Crystal & Space group & Method & Magnetic moment [μB per atom] \\
\hline
Mn5Ni10In4Sb & R-3m & PBE & 1.05 \\